According to HSE06-D3(BJ)//r2SCAN+rVV10, the reaction O-Co(iPr-amd)* + HCOOH → O-Co(O2CH)* + HiPr-amd (co-reactant's ligand exchange; following O-H* + Co(iPr-amd)2 → O-Co(iPr-amd)* + HiPr-amd; the grafted Co is bonded to one O and one OH of the surface; iPr-amd = N,N'-diisopropylacetamidinato) on hydroxylated α-cristobalite SiO2(101) with 4.9 single silanols per nm² (1.63 nm² cell) (remark: not checked against measurements; the reference surface isn't in its lowest form; the reference surface relaxed to a lower form) has a reactant adsorption energy (negative if bound) of -0.71 eV, an overall reaction energy, from separated reactants to separated products of 0.30 eV, an energy change from the separated reactants to the separated products, at the energetically preferred site found of 0.06 eV, an energy of the adsorbed products relative to the separated reactants, before desorption of -1.36 eV and an energy of desorption of the gaseous product of 1.65 eV.